| formula | space group | system | theory | remark | result |
|---|---|---|---|---|---|
| ZrTiNi2Ge4 | P4mm | at 15 GPa | MS0 | doubtful: the cell isn't fully relaxed | near-Fermi-level density of states (DOS, window half-width ≈ 0.2 eV) 0.611 states/eV per atom |
| Mg3IrAu2 | P4/mmm | - | rMS-RPBEl | - | near-Fermi-level density of states (DOS, window half-width ≈ 0.2 eV) 0.286 states/eV per atom |
| LuPd2Sn | Fm-3m | on the lattice of ScPd2Sn | r²SCAN | - | near-Fermi-level density of states (DOS, window half-width ≈ 0.2 eV) 0.396 states/eV per atom; mean Fermi speed 6.048 10⁵ m/s; isotropically averaged Drude plasma energy 4.840 eV; ρ_0λ averaged over transport directions 13.84 10⁻¹⁶ Ω m² |
| Zr3Co | Cmcm | +2.25% shear strain between [010] and [001] | r²SCAN | - | near-Fermi-level density of states (DOS, window half-width ≈ 0.2 eV) 1.168 states/eV per atom; E(ε) − E(0) 1.276 meV atom⁻¹; τ 0.931 GPa |
| ScNbRh₄ | F4̄3m | - | r2SCAN+rVV10 | - | near-Fermi-level density of states (DOS, window half-width ≈ 0.2 eV) 1.183 states/eV per atom |
| TaRhCo | P6₃/mmc | +3% biaxial strain in the (0001) plane | WC | - | near-Fermi-level density of states (DOS, window half-width ≈ 0.2 eV) 1.006 states/eV per atom |
| CuAgBi | P63mc | on the lattice of CuInBi | vdW-DF3-opt2 | - | near-Fermi-level density of states (DOS, window half-width ≈ 0.2 eV) 0.454 states/eV per atom |
| AuLi | P2₁3 | on the lattice of AuZn | r²SCAN | - | near-Fermi-level density of states (DOS, window half-width ≈ 0.2 eV) 0.221 states/eV per atom |
| Mg₂Ta₂Ti | I4/mmm | - | WC | - | near-Fermi-level density of states (DOS, window half-width ≈ 0.2 eV) 0.937 states/eV per atom |
| MgZnIn | P6̄2m | - | PBEsol | - | near-Fermi-level density of states (DOS, window half-width ≈ 0.2 eV) 0.318 states/eV per atom |
| Nd₃PbN | Pm3̄m | - | HSE06 | doubtful: the cells may be in different spin or electronic states, so their differences needn't come from the stated change | near-Fermi-level density of states (DOS, window half-width ≈ 0.2 eV) 1.809 states/eV per atom; degree of spin polarisation around E_F 98.66 %; largest atomic spin magnetic moment 3.439 Bohr magnetons |
| ordered Au₂Sn₀.₅Si₀.₅Bi₂ | Pm | +0.75% biaxial strain in the (001) plane | r²SCAN | - | near-Fermi-level density of states (DOS, window half-width ≈ 0.2 eV) 0.357 states/eV per atom; E(ε) − E(0) 0.613 meV atom⁻¹; average of the two in-plane principal stresses (tension taken as positive) 0.434 GPa |
| CaAg₃Zn₂ | Cmmm | - | HSE06 | - | near-Fermi-level density of states (DOS, window half-width ≈ 0.2 eV) 0.406 states/eV per atom |
| Ca₄PdZn | P4/mmm | - | LDA | - | near-Fermi-level density of states (DOS, window half-width ≈ 0.2 eV) 0.691 states/eV per atom |
| ScIrCoIn | F4̄3m | - | HSE06 | - | near-Fermi-level density of states (DOS, window half-width ≈ 0.2 eV) 0.144 states/eV per atom |
| MgHfCu₄Zn₂ | P4/mmm | - | HISS | - | near-Fermi-level density of states (DOS, window half-width ≈ 0.2 eV) 0.246 states/eV per atom |
| NbF₂Cl₂ | P2/c | at 4.5 GPa | optB86b-vdW | - | near-Fermi-level density of states (DOS, window half-width ≈ 0.2 eV) 0.983 states/eV per atom |
| La₂PtSi₃ | Imm2 | - | PBEsol | - | near-Fermi-level density of states (DOS, window half-width ≈ 0.2 eV) 0.453 states/eV per atom; G_VRH 56.05 GPa; Young's modulus (Voigt–Reuss–Hill average) 142.8 GPa; Poisson's ratio ν_H in the Hill approximation 0.274; polycrystalline longitudinal elastic wave velocity v_l 4.970 km/s; transverse sound velocity v_t of the polycrystalline aggregate 2.773 km/s |
| RhGa | Pm3̄m | on the lattice of CoGa | HSE06 | - | near-Fermi-level density of states (DOS, window half-width ≈ 0.2 eV) 0.183 states/eV per atom; mean Fermi speed 7.816 10⁵ m/s |
| BaPdAgIn | R3m | - | r2SCAN-L | - | near-Fermi-level density of states (DOS, window half-width ≈ 0.2 eV) 0.573 states/eV per atom; mean Fermi speed 5.582 10⁵ m/s |
| Pt₆AgSb | Fm3̄m | - | SG4 | - | near-Fermi-level density of states (DOS, window half-width ≈ 0.2 eV) 0.741 states/eV per atom; G_VRH 61.46 GPa; Young's modulus (Voigt–Reuss–Hill average) 169.8 GPa; elastic constant C11 296.6 GPa; elastic constant C12 209.4 GPa; elastic constant C44 77.38 GPa |
| RuCoNiAl₃ | P4mm | - | r²SCAN | - | near-Fermi-level density of states (DOS, window half-width ≈ 0.2 eV) 0.346 states/eV per atom; isotropically averaged Drude plasma energy 4.138 eV; ab-plane unscreened plasma frequency 4.421 eV; ρ_0λ averaged over transport directions 15.94 10⁻¹⁶ Ω m²; in-plane ρλ product 13.24 10⁻¹⁶ Ω m²; ρλ along the c-axis 26.86 10⁻¹⁶ Ω m² |
| WRu₂Ni | I4/mmm | on the lattice of WCo2Ni | HISS | - | near-Fermi-level density of states (DOS, window half-width ≈ 0.2 eV) 0.499 states/eV per atom; degree of spin polarisation around E_F -8.43 %; largest atomic spin magnetic moment 0.725 Bohr magnetons |
| BaPtInSn₂ | Imm2 | - | LDA (VWN) | - | near-Fermi-level density of states (DOS, window half-width ≈ 0.2 eV) 0.421 states/eV per atom |
| Fe₄PtNi | Cmmm | - | PBEsol | - | near-Fermi-level density of states (DOS, window half-width ≈ 0.2 eV) 0.960 states/eV per atom; degree of spin polarisation around E_F -15.09 %; G_VRH 59.65 GPa; Young's modulus (Voigt–Reuss–Hill average) 162.1 GPa; largest atomic spin magnetic moment 2.611 Bohr magnetons; Poisson's ratio ν_H in the Hill approximation 0.358 |
| CdCo₂P₂ | I4/mmm | -0.75% biaxial strain in the (100) plane | HSE06 | - | near-Fermi-level density of states (DOS, window half-width ≈ 0.2 eV) 0.299 states/eV per atom; E(ε) − E(0) 1.348 meV atom⁻¹; average of the two in-plane principal stresses (tension taken as positive) -2.211 GPa |
| Zr₂As | I4/mmm | at 8 GPa | SOGGA11 | - | near-Fermi-level density of states (DOS, window half-width ≈ 0.2 eV) 0.545 states/eV per atom |
| YRuSi | P4/nmm | - | LDA | - | near-Fermi-level density of states (DOS, window half-width ≈ 0.2 eV) 0.689 states/eV per atom |
| YMgAl | P6̄2m | - | HSE03+SOC | - | near-Fermi-level density of states (DOS, window half-width ≈ 0.2 eV) 0.453 states/eV per atom |
| TiPtCoAl | F4̄3m | - | LDA | not the ground state | near-Fermi-level density of states (DOS, window half-width ≈ 0.2 eV) 1.040 states/eV per atom; mean Fermi speed 2.371 10⁵ m/s; degree of spin polarisation around E_F -15.06 %; largest atomic spin magnetic moment 0.603 Bohr magnetons |
| ScInZr2C4 | Cmmm | - | HISS | - | near-Fermi-level density of states (DOS, window half-width ≈ 0.2 eV) 0.421 states/eV per atom |
| Hf₃Se₄Te₂ | P3̄m1 | - | rev-vdW-DF2 | - | near-Fermi-level density of states (DOS, window half-width ≈ 0.2 eV) 0.216 states/eV per atom |